tetragonal CuRh2W [I4/mmm, tetragonal] / r2SCAN / electronic DOS in a window of about ±0.2 eV centered on the Fermi energy 0.420 states/eV per atom / mean carrier speed at the Fermi energy 5.859 10⁵ m/s